We ran RPBE on r2SCAN geometries on Ir_Ta in TaN [P-62m] (the lowest of the inequivalent sites) (remark: not checked against measurements; may not be converged with the cell's size) and found that its solution energy (against bulk Ir and bulk Ta) is 3.67 eV.
When O_i-Zr_Hf in o-HfO2 [Pca2_1] (charge -1, spin 1/2, about C1 symmetry) is calculated with PBEsol on HSE06 geometries (remark: this charge is never the stable one; the electron may be partly the host's own), the net spin on all the Hf atoms is -0.01 electrons, the net spin on all the O atoms is 0.99 electrons and the net spin on all the Zr atoms is 0.03 electrons.